Cs₅AuSn₄ (I4̄, no. 82) | a learned potential | energy of the lowest competing structure from a structure search relative to this crystal (both relaxed with an MLIP only) 11 meV atom⁻¹
Ta4BeB7 (P-6m2) | a learned potential | energy of the lowest competing structure from a structure search relative to this crystal (both relaxed with an MLIP only) -1 meV atom⁻¹
KAlH₄ (I4₁/a, no. 88) | a learned potential | energy of the lowest competing structure from a structure search relative to this crystal (both relaxed with an MLIP only) -3 meV atom⁻¹
CaLaH₅ (R3m, no. 160) | a learned potential | energy of the lowest competing structure from a structure search relative to this crystal (both relaxed with an MLIP only) -20 meV atom⁻¹
KBeH₃ (Immm, no. 71) | a learned potential | energy of the lowest competing structure from a structure search relative to this crystal (both relaxed with an MLIP only) -68 meV atom⁻¹